DFT results

Compound & System & Functional & Remark & Result \\
\hline
cyclo[CCH$_2$CH$_2$CH(O)CHCH$_2$CH$_2$CH]* → cyclo[CCH(O)CH$_2$CH$_2$CCHCH$_2$CH$_2$]* + H* on Rh(211) & - & optB88-vdW//rev-vdW-DF2 & the same calculation in rev-vdW-DF2 missed its lab check & activation barrier relative to the adsorbed reactant 0.32 eV \\
CNC(CH2)NC* dissociation into CH2CNC* and CN* on Ru(0001) with 7.9 preadsorbed CH per nm² & slab cell with a surface area of 1.02 nm² & rev-vdW-DF2 & this method missed its lab check on clean surfaces' barriers; the layer rearranges into a lower form than its reference; the layer has a lower arrangement that the search missed; counts from the reactant's rearranged layer & activation barrier relative to the adsorbed reactant 1.23 eV; activation energy of the reverse reaction from the separately adsorbed products 1.04 eV \\
bond scission of adsorbed CH$_3$CHCHCCH that gives CH$_3$CCHCCH* and H* on molybdenum (321) & - & r2SCAN+rVV10//rev-vdW-DF2 & the same calculation in rev-vdW-DF2 missed its lab check & activation barrier relative to the adsorbed reactant 0.47 eV; E$_{TS}$ − E(gas-phase reactant) -4.60 eV \\
reaction C6H6* → cyclo[CCHCHCHCHCH]* + H* on Si-terminated tetragonal MoSi2(112) & - & r2SCAN+rVV10//rev-vdW-DF2 & the same calculation in rev-vdW-DF2 missed its lab check & activation barrier relative to the adsorbed reactant 1.35 eV; E$_{TS}$ − E(gas-phase reactant) 0.40 eV \\
the reaction SiCl2I* → SiClI* + Cl* on Si-terminated C49-TiSi2(021) (axes a < c < b) & - & rev-vdW-DF2 & this method missed its lab check; the surface itself rearranges; a bond is so stretched that an adsorbate may be little more than its pieces; the barrier may be far too high, as the path may not begin at the reactant's lowest pose & activation barrier relative to the adsorbed reactant 0.57 eV \\
dissociation of adsorbed CH$_3$NCH$_2$ into CH$_3$NCH* and H* on Al-terminated θ-CuAl$_2$(001) & - & r2SCAN+rVV10//rev-vdW-DF2 & the same calculation in rev-vdW-DF2 missed its lab check & activation barrier relative to the adsorbed reactant 1.33 eV; E$_{TS}$ − E(gas-phase reactant) -1.34 eV \\
bond scission of adsorbed CHCHCHCHCCHC that gives CCHCHCHCCHC* and H* on iridium (111) & - & optB88-vdW//rev-vdW-DF2 & the same calculation in rev-vdW-DF2 missed its lab check & activation barrier relative to the adsorbed reactant 0.61 eV \\